{"formula": "SrAg2PuF8", "sg": "Pmmm", "xc": "r2SCAN", "electron density of states mass [m_e]": 41, "effective density of conduction states at 300 K [per cm³]": 6.5e+21, "distance to the next conduction band of its spin [eV]": 0.00, "hole mass [m_e]": 12, "hole density of states mass [m_e]": 11, "effective density of valence states at 300 K [per cm³]": 8.8e+20}
{"formula": "C10H6Cl4O2P2", "sg": "P21", "xc": "r2SCAN+rVV10", "electron density of states mass [m_e]": 12, "effective density of conduction states at 300 K [per cm³]": 1e+21, "distance to the next conduction band [eV]": 0.00, "hole mass [m_e]": 6.2, "hole density of states mass [m_e]": 8.3, "effective density of valence states at 300 K [per cm³]": 6e+20}
{"formula": "SrZnO2", "sg": "R-3m", "xc": "r2SCAN", "electron density of states mass [m_e]": 0.57, "effective density of conduction states at 300 K [per cm³]": 1.1e+19, "distance to the next conduction band [eV]": 4.96, "hole mass [m_e]": 1.8, "hole density of states mass [m_e]": 3.6, "effective density of valence states at 300 K [per cm³]": 1.7e+20}
{"formula": "Pr2Ti2O7", "sg": "P21", "xc": "r2SCAN", "electron density of states mass [m_e]": 2.7, "effective density of conduction states at 300 K [per cm³]": 1.1e+20, "distance to the next conduction band [eV]": 0.11, "hole mass [m_e]": 3.7, "hole density of states mass [m_e]": 4.0, "effective density of valence states at 300 K [per cm³]": 2e+20}